{"compound": "Nb3Co2PtSi3", "space_group": "P3m1", "method": "DFT (PBEsol)", "formation energy [eV atom⁻¹]": -0.42}
{"compound": "HfTiV₂Pd₁₂", "space_group": "I4/mmm, tetragonal", "method": "MACE-MPA-0 (machine-learned potential)", "formation energy [eV atom⁻¹]": -0.49}
{"compound": "AuCuS", "space_group": "Cmcm, orthorhombic", "method": "DFT (PBEsol)", "formation energy [eV atom⁻¹]": -0.08}
{"compound": "CoAu₄Cu₃", "space_group": "Pmmm, orthorhombic", "method": "DFT (PBEsol)", "formation energy [eV atom⁻¹]": 0.05}
{"compound": "Ni₇Ge₂Si₂", "space_group": "P3m1, trigonal", "method": "LAK", "remark": "doubtful: it includes the strain energy of another functional's geometry", "formation energy [eV atom⁻¹]": -0.18}
{"compound": "C7H8As2O2", "space_group": "Cc", "method": "r2SCAN+D3(BJ)", "formation energy [eV atom⁻¹]": -0.12}
{"compound": "CaSiS3", "space_group": "Pm-3m", "method": "r2SCAN meta-GGA", "formation energy [eV atom⁻¹]": -0.90}
{"compound": "PtS (platinum(II) sulfide)", "space_group": "P6₃mc, hexagonal", "method": "DFT (PBEsol)", "formation energy [eV atom⁻¹]": -0.04, "expt.": "PtS (cooperite, P42/mmc): formation enthalpy = -82.43 kJ/mol (298.15 K)"}